Simulation summary

Ca4SbBr5 (Cmmm), temperature: 300, bands: hse06, carriers: holes, doping: 19 by perturbation theory (r2SCAN) → AMSET input high-frequency relative permittivity 4.0
2H-SiC (P6_3mc), temperature: 300, bands: hse06, carriers: holes, doping: 19 by perturbation theory (r2SCAN) → AMSET input high-frequency relative permittivity 6.6
Tl2SeS (P4/mbm), temperature: 300, bands: hse06, carriers: electrons, doping: 19 by perturbation theory (r2SCAN) → AMSET input high-frequency relative permittivity 9.5
Na6LaBi3 (R-3m), temperature: 900, bands: hse06, carriers: electrons, doping: 19 by perturbation theory (r2SCAN) → AMSET input high-frequency relative permittivity 11.7